First-principles data

Cs<sub>2</sub>PtF<sub>4</sub>BrCl (space group I4mm) by GGA-PBEsol (remark: doubtful: the cell and its end members may not have kept one structure) => energy relative to the composition-weighted average of Cs<sub>2</sub>PtF<sub>4</sub>Cl<sub>2</sub> and Cs<sub>2</sub>PtF<sub>4</sub>Br<sub>2</sub> in their I4/mmm forms 1.359 meV per atom